Within DFT-HSE06, rhombohedral RbTlS (R3m) is found to have a theoretical band gap E_g of 2.15 eV.
WNb2Mo3 (Amm2) was studied in DFT-PBEsol, where its theoretical band gap E_g equals 0.00 eV.
Within MS0, hexagonal ZnAg6Al (P-6m2) (lattice fixed to that of MgAg6Al) is found to have a theoretical band gap E_g of 0.00 eV.
Within DD-PBE0, monoclinic SnFBr (C2/m) (under 6 GPa) is found to have a theoretical band gap E_g of 2.88 eV.
Within DFT-PBEsol, Ge3Si2C (P3m1) (+1% biaxial strain in the (10-10) plane) is found to have a theoretical band gap E_g of 0.00 eV.
orthorhombic Cd2SnSe2S2 (Fmm2) was studied in DFT-HSE06, where its theoretical band gap E_g equals 2.27 eV.
tetragonal ZnSc2GeN4 (I-4) was studied in DFT-r2SCAN, where its theoretical band gap E_g equals 3.12 eV.
wurtzite H4NF (under 9 GPa) was studied in DFT-HSE06, where its theoretical band gap E_g equals 8.25 eV.
RhPdNi2Ge2 (P4mm) was studied in MS1, where its theoretical band gap E_g equals 0.00 eV.
trigonal RbYSnBr6 (P312) (lattice fixed to that of RbScSnBr6) was studied in vdW-DF2, where its theoretical band gap E_g equals 3.53 eV.
chalcopyrite-type CuPN2 ([001] axis strained uniaxially by -3.6%) was studied in DFT-PBEsol, where its theoretical band gap E_g equals 1.63 eV.
Within HISS, Y2NiIn (P4/mmm) is found to have a theoretical band gap E_g of 0.00 eV.